{"formula": "PbSiGe2", "sg": "P-4m2, no. 115", "xc": "SCAN", "remark": "doubtful: it includes the strain energy of another functional's geometry", "heat of formation [eV per atom]": 0.20}
{"formula": "Pt3TeSSe4", "sg": "Cm, no. 8", "xc": "r2SCAN+D3(BJ)", "heat of formation [eV per atom]": -0.44}